{"formula": "LiFeF₄", "sg": "P4̄2₁m, #113", "xc": "r2SCAN+U", "largest atomic moment [μB]": 4.06, "magnetisation [T]": 0.00, "lead of parallel spins over the best other order [meV per magnetic atom]": -68}
{"formula": "EuMgPBr", "sg": "P6₃mc, #186", "xc": "r2SCAN+rVV10", "remark": "the magnetic order is undecided", "net magnetic moment [μB per atom]": 1.75}